Q: What does HSE06 give for tetragonal Pt₂Si (+2.4% (100) biaxial strain)?
A: The density of states within about 0.2 eV of the Fermi energy is 0.199 states/eV per atom, the average band velocity magnitude at EF is 13.18 10⁵ m/s, the total energy per atom referenced to zero strain is 12.14 meV/atom and the mean in-plane normal stress in the tension-positive convention is 4.439 GPa.

Task: estimate the PBEsol result for TiPtIn (P6̄2m, No. 189).
Answer: density of states within about 0.2 eV of the Fermi energy 0.614 states/eV per atom, degree of spin polarisation around EF 5.77 % and largest local spin magnetic moment μ_spin 0.231 μ_B

Task: estimate the MS2 result for Ag₃Ga (Pm3̄m, No. 221).
Answer: density of states within about 0.2 eV of the Fermi energy 0.325 states/eV per atom and average band velocity magnitude at EF 10.99 10⁵ m/s

Q: What does r2SCAN give for Ta₃NbRu₄ (I4/mmm, No. 139) (uniaxial strain ∥ [110]: -0.8%)?
A: The density of states within about 0.2 eV of the Fermi energy is 0.757 states/eV per atom, the total energy per atom referenced to zero strain is 1.175 meV/atom and the uniaxial stress (tension positive) is -2.927 GPa.

Task: estimate the r2SCAN result for LaYFe₂CGe₂ (Cm, No. 8) (uniaxial strain ∥ [100]: -0.5%).
Answer: density of states within about 0.2 eV of the Fermi energy 0.498 states/eV per atom, total energy per atom referenced to zero strain 0.307 meV/atom and uniaxial stress (tension positive) -1.074 GPa

Q: What does PBEsol give for Hf₆CdBi₂ (P6̄2m, No. 189)?
A: The density of states within about 0.2 eV of the Fermi energy is 0.532 states/eV per atom, the Hill-averaged shear modulus GH is 47.05 GPa, the aggregate Young's modulus Y (VRH) is 124.3 GPa, the elastic tensor component C11 is 183.4 GPa, the elastic tensor component C12 is 96.38 GPa and the elastic tensor component C13 is 88.76 GPa.

Task: estimate the PBEsol+SOC result for CeLi₂In (Fm3̄m, No. 225).
Answer: density of states within about 0.2 eV of the Fermi energy 2.312 states/eV per atom, largest local spin magnetic moment μ_spin 0.770 μ_B and magnitude of the largest atomic orbital magnetic moment 0.853 μ_B

Task: estimate the LAK result for Ti3MoSi4 (Pm).
Answer: density of states within about 0.2 eV of the Fermi energy 0.506 states/eV per atom

Q: What does HSE12s give for Ti₆C (P3̄1m, No. 162) (constrained to the Hf₆C lattice)?
A: The density of states within about 0.2 eV of the Fermi energy is 0.339 states/eV per atom.

Task: estimate the WC result for Y₃PdNiCuIn₃ (P6̄, No. 174).
Answer: density of states within about 0.2 eV of the Fermi energy 0.745 states/eV per atom

Task: estimate the HSE06 result for CoPtNi₂Al₄ (I4mm, No. 107).
Answer: density of states within about 0.2 eV of the Fermi energy 0.330 states/eV per atom, elastic tensor component C11 305.4 GPa, elastic tensor component C12 90.71 GPa, elastic tensor component C13 151.8 GPa, elastic tensor component C33 232.4 GPa and elastic tensor component C44 116.9 GPa

Task: estimate the HSE06 result for NbNi₅ (C2/m, No. 12).
Answer: density of states within about 0.2 eV of the Fermi energy 0.427 states/eV per atom